Calculated properties

[r2SCAN+D3(BJ)] ordered Mg0.25Cd0.5Hg0.25Se in Amm2: mean atomic volume = 27.9 Å3/atom
[DFT-LDA] cubic CTi: DOS within ~0.2 eV of EF = 0.145 states/eV per atom